Computed values

crystal & case & theory & remark & distance from O to Ge (the nearest Ge among the neighbors of O and of its starting site) [Å] & distance from O to Ge (the 2nd to 3rd nearest Ge among the neighbors of O and of its starting site) [Å] & distance from O to Ge (the 4th nearest Ge among the neighbors of O and of its starting site) [Å] \\
\hline
Ge & O substitutional, neutral, O relaxed off the site & HSE06 & from a small supercell, whose images affect the defect strongly; rough, as it relaxed to another structure than r2SCAN's; that move may be an artifact of one k-point; rough, as its distortion may be an artifact of one k-point & 2.00 & 2.08 & 3.04 \\